Simulation summary

Crystal	Case	Method	Remark	Stable charge across the gap of amorphous InGaZn4O7 [e]
missing O atom with F added, near the boundary of amorphous Al$_2$O$_3$ on amorphous InGaZn$_4$O$_7$	0.2 Å into the amorphous InGaZn4O7 from interface 2	r2SCAN	one site in one model; shallow levels aren't counted; includes a wider rearrangement of the stack	1
interstitial H near the a-HfO$_2$/a-InGaZn$_4$O$_7$ interface	2.7 Å into the amorphous HfO2 from interface 1, bonded to 1 O at charge +1, bonded to 1 Ga + 1 Zn at charge -1	HSE06	one site in one model; shallow levels aren't counted	1